DFT results

Crystal; Symmetry; Functional; Result
Lu5Ge3C; P63/mcm, no. 193; r2SCAN; DOS within ~0.4 eV of EF 0.453 states/eV per atom
Sc6Co3AsP2; C2; vdW-DF3-opt2; "DOS within ~0.4 eV of EF 0.707 states/eV per atom; energy relative to the composition-weighted average of Sc2CoAs and Sc2CoP in their Amm2 forms 2.791 meV/atom"
Cu2BaSi; R-3m, no. 166; MS-B86bl; DOS within ~0.4 eV of EF 0.420 states/eV per atom
SnZn3Y4; R-3m, no. 166; r2SCAN+rVV10; volume per atom 23 Å^3/atom